Task: estimate the HSE06@PBE result for the K2PdCl6(1 1 1) surface [Fm-3m] (slab thickness = 23.0 Å).
Answer: calculated band gap 2.43 eV

Q: What does DFT-LDA give for TaWSSe3 [P3m1] (remark: doubtful)?
A: The density of states within about 0.4 eV of the Fermi level is 0.382 states/eV per atom.